- Sr2IrAuIn4 in Amm2, (010) surface, 9.0 Å film: DFT (LDA) density of states within about 0.2 eV of the Fermi energy 0.579 states/eV per atom
- Hf2ZnSi in P21/m, (110) surface, 8.9 Å film: PET-MAD-S 1.6 (machine-learned potential) surface energy σ 2.46 J/m²
- Ta5Nb2Co6 in R-3m, (10-11) surface, 4.2 Å film: DFT-PBEsol surface energy σ 3.19 J/m²
- TaIr2, (010) film, about 12 Å thick: DFT-PBEsol length of lattice vector a 3.854 angstrom, unit-cell edge length b 3.910 angstrom, ⟨d_NN⟩ 2.710 angstrom, thickness between the outermost atoms 9.813 angstrom
- Ca4IrO6 in R-3c, Nb incorporated on the Ir sublattice, 1-in-4 replacement: B1WC (remark: doubtful: the cells may be in different spin or electronic states, so their differences needn't come from the stated change) calculated largest energy gap near the Fermi level 2.219 eV
- Pt2ScSi in Cmcm: DFT-PBEsol E_form -1.19 eV atom⁻¹
- C in R-3m, P substituting for C (site 1 of 2), 1 in 64: rMS-RPBEl (remark: doubtful: it includes the strain energy of another functional's geometry) substitutional energy 3.02 eV
- AuLiP2 in C2/m, Zn incorporated on the Au sublattice, 1-in-12 replacement: r2SCAN+SOC calculated largest energy gap near the Fermi level 0.279 eV, calculated E_LUMO − E_HOMO 0.000 eV
- AgTi2 in I4/mmm: DFT (LDA) density of states within about 0.2 eV of the Fermi energy 0.739 states/eV per atom, ⟨v_F⟩ 3.247 10⁵ m/s
- ScIn4N5, (100) film, about 7 Å thick ({310} on the underlying cubic axes), with Y for the outermost In: v2-sregTM EA 2.99 eV
- Al2C4TaTi(010) surface in C2/m, 6.2 Å thin film: DFT-r2SCAN EA 4.83 eV
- Sn4Ti7(10-11) surface in R-3m, 9.5 Å thin film: r2SCAN+D3(BJ)-ATM density of states within about 0.2 eV of the Fermi energy 0.993 states/eV per atom
- ordered In0.8Ga0.2As in I-4: DFT-HSE06 electron effective mass m* 0.03 m_e
- TaMo2CN2 in P-6m2, (11-20) surface, 4.3 Å film: DFT-PBEsol density of states within about 0.2 eV of the Fermi energy 0.680 states/eV per atom
- 1T-Te2Ti in P-3m1, Co incorporated on the Ti sublattice, 1-in-9 replacement: MACE-MPA-0 (machine-learned potential) (remark: doubtful: it includes the strain energy of another functional's geometry) substitutional energy 2.29 eV
- Ge3Sc5 in Fmmm: DFT (LDA) density of states within about 0.4 eV of the Fermi energy 1.094 states/eV per atom